Calculated properties

Calculations on SiH2Cl2 on F-passivated α-Al2O3(1-102) with 8.2 terminal and 8.2 bridging F per nm² (coverage 0.82 per nm², intact) with r2SCAN+rVV10 (remark: the surface is metastable, as it has a lower form) yield a slab deformation energy of 0.01 eV, an adsorbate preparation energy of 0.00 eV, an adsorbate-surface interaction energy relative to the deformed fragments of -0.33 eV, a change in nonlocal dispersion energy on adsorption of -0.23 eV, a change in vibrational zero-point energy (ZPE) due to adsorption of 0.02 eV and a highest normal-mode wavenumber of the adsorbate in the harmonic approximation of 2283 cm⁻¹.
With rev-vdW-DF2//r2SCAN+rVV10, we obtain for the reaction H2 → H* + H* (dissociative adsorption) on bare wurtzite ZnO(10-10) (1.34 nm² cell) (remark: not checked against measurements) an initial-state adsorption energy ΔE_ads (negative if energetically favourable) of -0.15 eV and a ΔE_rxn relative to the separated reactants, best site found of -0.55 eV.
Calculations on a Zr atom (in Cl3Zr; bonded to 3 Cl, and to 3 O of the surface) of reacted ZrCl4 (split into Cl3Zr (on O) and Cl (with no bond to the surface)) on (111) face of silicon in which each topmost atom carries one OH (coverage 0.87 per nm²) with r2SCAN+rVV10 (remark: an idealized termination; other products may be lower) yield a minimum Zr–Cl bond length of 2.34 Å, a longest Zr–Cl bond length of 2.42 Å, a closest Zr–O contact distance to the surface of 2.18 Å, a longest Zr–O bond length to the surface of 2.34 Å and a vertical distance above the highest heavy atom of the adsorbate-free surface of 1.3 Å.
Calculations on a C atom (in CO; bonded to O, and to 3 Cu of the surface) of the adsorbed product of the step CoCp(CO)2 → Co(C5H5)(CO)* + CO* on bare (111)-oriented copper surface (coverage 1.14 per nm²) with PBEsol ΔSCF on r2SCAN+rVV10 geometries (remark: not checked against measurements; not fully relaxed in its magnetic state; the product may have lower forms) yield a C 1s binding energy plus the adsorbate-free surface's work function, minus the 1s binding energy of C bonded to O and Co in gas-phase CoCp(CO)2 of -2.15 eV.
With ωB97X-D3(BJ), we obtain for gaseous WCl3F3 an electric dipole magnitude of 0.74 D.
Calculations on the etch step (*C)2(*CH)CH + HF(g) → (*C)(*CH)CHF + *CH (HF breaking the C-C back bond) on H-terminated diamond(100)-(2×1), one H per dimer atom (1.01 nm² cell) with HSE06-D3(BJ)//r2SCAN+rVV10 (remark: r2SCAN+rVV10 missed its lab check on barriers) yield a reaction barrier measured from the adsorbed initial state of 4.67 eV, a ΔETS vs. isolated reactants of 4.56 eV, a reverse barrier height of 1.10 eV and an overall forward barrier (maximum energy rise between any two states in reaction order) of 4.67 eV.
Calculations on the Si-terminated TaSi2(10-12) surface with one Si atom at 4.2 Å depth replaced by Nb with r2SCAN+rVV10 on rescaled rev-vdW-DF2 geometries (remark: the same calculation in rev-vdW-DF2 missed its lab check on pure metals) yield an E_sub (Nb replacing Si, solid Nb and Si as references) of 1.90 eV.
Calculations on the reaction N2* → 2 N* on Ir(100) with harmonic transition-state theory on rev-vdW-DF2 (remark: this method missed its lab check on barriers) yield a log10 k_fwd (s⁻¹) at 200 °C of 0.0, a log10 k_fwd (s⁻¹) at 300 °C of 2.0, a log10 k_fwd (s⁻¹) at 400 °C of 3.4, a log10(k_rev/s⁻¹) at 300 °C, per site at unit coverages of 4.4 and a log10 of the reactive uptake coefficient per gas-surface collision at T = 300 °C of -7.6.